Simulation summary

* LaScTa2O8 (space group Cm), -1.5% uniaxial strain along [001]: PBEsol d_max from Ta to its first coordination shell 2.148 Å, ⟨ε_⊥⟩ 0.298 %
* Ta2Nb4AsP5 (space group Cm), +1% uniaxial strain along [010]: r²SCAN d_max from Ta to its first coordination shell 2.608 Å, ⟨ε_⊥⟩ -0.340 %
* TaW4Nb3 (space group Cmmm): r²SCAN d_max from Ta to its first coordination shell 3.314 Å
* monoclinic TaNb3As2P2 (space group Cm, No. 8), -1% (001) biaxial strain: r²SCAN d_max from Ta to its first coordination shell 2.599 Å, strain perpendicular to the (001) plane 0.861 %
* M'-type yttrium orthotantalate, -0.8% (001) biaxial strain: PBE d_max from Ta to its first coordination shell 2.221 Å, strain perpendicular to the (001) plane 0.527 %
* M'-LuTaO4 (space group P2/c), +0.5% uniaxial strain along [010]: r²SCAN d_max from Ta to its first coordination shell 2.203 Å, ⟨ε_⊥⟩ -0.091 %
* orthorhombic tantalum(V) oxide (space group Pmmn, No. 59): PBEsol d_max from Ta to its first coordination shell 2.194 Å
* monoclinic TaWN2 (space group Cm, No. 8), -1.6% (001) biaxial strain: r²SCAN d_max from Ta to its first coordination shell 2.072 Å, strain perpendicular to the (001) plane 1.222 %